Task: estimate the GGA-PBE result for B2CoNi3 (C2, monoclinic).
Answer: smallest first-neighbour distance of boron 2.095 Å and distance from boron to the furthest atom in its first coordination sphere 2.155 Å